Calculated properties

With PBEsol on r²SCAN+rVV10 geometries, we obtain for a vacuum-separated ZrO<sub>2</sub> (001) slab containing 2 cation planes and constructed from the non-centrosymmetric orthorhombic structure (space group Pca2_1) (polar axis ∥ c, double-sided H<sub>2</sub>O adsorption at 2 per 27 Å² per face) (remark: not checked against measurements; includes the effect of the field from its faces' net charge; it may have no barrier to the lower form; only metastable) a slab energy in excess of the bulk crystal and free H<sub>2</sub>O at 0 K, divided by the total area of both surfaces of -0.150 J/m^2 and a ΔE vs. bulk m-phase (P21/c) and free H<sub>2</sub>O at 0 K of -72.5 meV per cation.

With PBEsol on r²SCAN+rVV10 geometries, we obtain for an unsupported (001) nanosheet comprising 4 cationic layers of t-HfO<sub>2</sub> (P42/nmc) ((a, b, c) = (3.6, 3.6, 5.2) Å for indexing, 2:1 F-for-O exchange on both faces, 2 O replaced per face per 25 Å² cell) (remark: not checked against measurements; the film left that phase as it relaxed, and what it became depends on the search) an excess energy normalised to surface area, averaged over both sides, taking the crystal and free HF and H<sub>2</sub>O at 0 K as zero of -1.339 J/m^2 and a total energy referenced to the monoclinic (P21/c) bulk crystal and isolated HF and H<sub>2</sub>O at T = 0 K of -396.4 meV per cation.